Calculated properties

Formula & Symmetry & Case & Theory & Remark & Result \\
\hline
Zn₅Cd₂S₇ & R3m & - & r2SCAN+D3(BJ)-ATM & - & calculated energy gap 1.96 eV \\
MnNb₄ & I4/m & - & AM05 & - & calculated energy gap 0.00 eV \\
NiZrGe & P6₃mc & - & r2SCAN meta-GGA & - & calculated energy gap 0.00 eV \\
Sr₂SiN₂F₂ & P3̄m1 & - & PET-MAD-S 1.6 (machine-learned potential) & - & wavenumber of the lowest-lying optical phonon at the Brillouin zone centre (negative if imaginary) 65.52 cm⁻¹ \\
Zr₂Ta₂CN & P3m1 & - & DFT (PBEsol) & without LO-TO splitting & highest-frequency Γ mode without LO–TO splitting 615 cm⁻¹ \\
PbSn₄Se₅ & I4/m & at 8 GPa & DFT (PBEsol) & - & volume per atom 23.9 Å³ per atom \\
Ag₂CaBaAsP & C2/m & - & DFT (PBEsol) & - & shear modulus (VRH average) 35.54 GPa; Hill-averaged Young's modulus 89.12 GPa; highest zone-center phonon frequency of the computed cell 273.3 cm⁻¹; mixing enthalpy with respect to P3̄m1 BaCaAg₂As₂ and P3̄m1 BaCaAg₂P₂ 1.774 meV per atom; Hill-averaged Poisson ratio 0.254; longitudinal sound velocity v_l (polycrystalline) 4.251 km s⁻¹ \\
Sn₃Ag₂Ca & P6/mmm & constrained to the BaAg₂Sn₃ lattice & DFT (PBEsol) & without LO-TO splitting & highest-frequency Γ mode without LO–TO splitting 157 cm⁻¹ \\
P₄Te₃ & R3̄m & - & r2SCAN meta-GGA & doubtful: it relaxed to a cell whose proportions differ from the given one's by over 8%; without LO-TO splitting & highest-frequency Γ mode without LO–TO splitting 320 cm⁻¹ \\
GaInAg₂SeTe₃ & P1 & at 2 GPa & HSE06 hybrid DFT & - & calculated min. direct gap 1.199 eV \\
Cu2SnS3 & Imm2 & at 12 GPa & HSE03 & - & calculated min. direct gap 0.679 eV \\
MoW₂Ta₃ & P4/mmm & - & HSE06 hybrid DFT & - & wavenumber of the lowest-lying optical phonon at the Brillouin zone centre (negative if imaginary) 57.93 cm⁻¹ \\